PBEsol gives Fe₄GaS₈ (F-43m, no. 216) a ΔHf of -0.5 eV per atom. r2SCAN gives GdInO₂ (R-3m, no. 166) a volume of 17 Å^3/atom. r2SCAN+U gives Al₂RuO₅ (C2/c, no. 15) a ΔHf of -2.5 eV per atom. r2SCAN gives Pt₃C (P-3, no. 147) a volume of 14 Å^3/atom. r2SCAN gives tantalum arsenide (P6₃/mmc, no. 194) a D_calc of 12.11 g/cm3, a cohesive energy of the solid of 5.61 eV per atom and a density of states at the Fermi energy of 0.165 per eV per atom. HSEsol predicts that NaBaInP₂ (I-4m2, no. 119) has a volume of 24 Å^3/atom. r2SCAN gives W₂Fe₃Si (P6₃/mmc, no. 194) a volume of 13 Å^3/atom. r2SCAN gives AuGe₂BO₆ (P1, no. 1) a calculated E_gap of 0.0 eV. r2SCAN gives Th2RuAl3 (P63/mmc) a ΔHf of -0.5 eV per atom. r2SCAN gives Ca₂Au₂O₃ (P4/mmm, no. 123) a ΔHf of -1.7 eV per atom. r2SCAN gives the BeSc₂SiN₄(100) surface (P2₁, no. 4) a surface energy per unit area of 1.6 J/m^2. r2SCAN gives MnPtS4 (Imma) a D_calc of 5.34 g/cm3, an energy above the lowest-energy combination of other phases of 23 meV atom⁻¹ and a cohesive energy of the solid of 4.05 eV per atom.